At the DFT-PBEsol level, the (30-31) face of cobalt (Co) (space group P63/mmc) (unreconstructed stepped surface, (10-10) terraces with closely spaced top two planes, PBEsol minimum-energy edge termination with 8-fold coordinated Co as its least coordinated atom) (remark: not checked against measurements) shows a work function of 4.87 eV. Experimentally, Co (hcp, P63/mmc) has a work function of 5 eV.